First-principles data

| formula | space group | case | theory | remark | result |
|---|---|---|---|---|---|
| PdNiSi₂ | #11 | (0 0 1) surface plane, thickness t = 11.7 Å | DFT (PBEsol) | - | mean density of states in a window of roughly ±0.2 eV centred on E_F 0.409 states/eV per atom |
| CrMnAlSb | #4 | (0 0 1) surface plane, thickness t = 9.9 Å | optB88-vdW | - | mean density of states in a window of roughly ±0.2 eV centred on E_F 0.811 states/eV per atom; degree of spin polarisation around E_F -11.86 %; largest local spin magnetic moment μ_spin 3.712 μ_B |
| GeBi2SeTe3 | R3m | - | vdW-DF-C09 | doubtful: the k-mesh, or the interpolation on it, may be too coarse | mean density of states in a window of roughly ±0.2 eV centred on E_F 0.221 states/eV per atom |
| B2 CoTi | - | (1 1 0) surface plane, thickness t = 6.3 Å | r2SCAN meta-GGA | doubtful | mean density of states in a window of roughly ±0.2 eV centred on E_F 0.615 states/eV per atom; degree of spin polarisation around E_F -2.49 %; largest local spin magnetic moment μ_spin 1.302 μ_B |
| Zr₃RuW₂Si₃ | - | (010) film, approximately 12 Å in thickness, {10-10}-oriented in the parent hexagonal frame, platinum in place of the outermost silicon | revPBE | - | mean density of states in a window of roughly ±0.2 eV centred on E_F 0.707 states/eV per atom |
| Sn₂GeSi | #8 | (0 1 0) surface plane, thickness t = 11.0 Å | DFT-LDA | doubtful | mean density of states in a window of roughly ±0.2 eV centred on E_F 0.360 states/eV per atom |
| NiAs-type PtBi | - | (101̄0) surface plane, thickness t = 11.3 Å | DFT (PBEsol) | - | mean density of states in a window of roughly ±0.2 eV centred on E_F 0.478 states/eV per atom |
| B19 WIr | Pmma | (100) surface, 6.7 Å film | DFT (PBEsol) | - | mean density of states in a window of roughly ±0.2 eV centred on E_F 0.938 states/eV per atom |
| Ni₂InBi | #31 | (1 0 0) surface plane, thickness t = 6.0 Å | DFT (PBEsol) | - | mean density of states in a window of roughly ±0.2 eV centred on E_F 0.690 states/eV per atom |
| SrCu2Sb2 | P4/nmm | (100) surface, 6.8 Å film | r2SCAN meta-GGA | - | mean density of states in a window of roughly ±0.2 eV centred on E_F 0.406 states/eV per atom |
| In₅Sn | #12 | (0 1 0) surface plane, thickness t = 6.8 Å | DFT (PBEsol) | - | mean density of states in a window of roughly ±0.2 eV centred on E_F 0.504 states/eV per atom |
| ruthenarsenite (RuAs) | - | (0 0 1) surface plane, thickness t = 6.3 Å | r2SCAN meta-GGA | - | mean density of states in a window of roughly ±0.2 eV centred on E_F 0.701 states/eV per atom |
| LaMn2Si2 | I4/mmm | (101) surface, 3.7 Å film | BLYP | - | mean density of states in a window of roughly ±0.2 eV centred on E_F 0.897 states/eV per atom; degree of spin polarisation around E_F -0.87 %; largest local spin magnetic moment μ_spin 2.836 μ_B |
| PtPdSi₂ | #31 | (1 0 0) surface plane, thickness t = 3.5 Å | DFT (PBEsol) | - | mean density of states in a window of roughly ±0.2 eV centred on E_F 0.648 states/eV per atom |
| Ti₄CN | #119 | - | DFT (PBEsol) | - | mean density of states in a window of roughly ±0.2 eV centred on E_F 0.523 states/eV per atom |
| CrCoCu | #44 | (1 1 0) surface plane, thickness t = 10.1 Å | DFT (PBE) | doubtful | mean density of states in a window of roughly ±0.2 eV centred on E_F 1.062 states/eV per atom |